Calculated properties

4H-SiC [P63mc], S on C's site next to Ti on Si's site, 4H polytype, charge 0, spin 1, on the quasi-cubic site of C and the quasi-cubic site of Si, about C3v symmetry, nucleus: Si with 4 C at 1.81 to 1.91 Å, 3.17 Å from the atom with the most spin, mean of 6 alike / r2SCAN on HSE06 geometries (remark: the isotropic part lacks core polarization) / isotropic ²⁹Si hyperfine coupling a: -7.40 MHz / axial ²⁹Si hyperfine coupling b (A∥ = a + 2b): -0.42 MHz
c-Si, pair made of Sn on a lattice site and Te on a lattice site, charge +1, spin 1/2, about C3v symmetry, nucleus: Si with 4 Si at 2.35 to 2.36 Å, 5.76 Å from the atom with the most spin, mean of 6 alike / r2SCAN on HSE06 geometries (remark: probably depends on the cell's size; the isotropic part lacks core polarization) / isotropic ²⁹Si hyperfine coupling a: -19.0 MHz / axial ²⁹Si hyperfine coupling b (A∥ = a + 2b): -0.39 MHz